Computed values

DFT-HSE06 gives Ti4Ni3PtGe4 (P-43m) a calculated energy gap of 0.53 eV.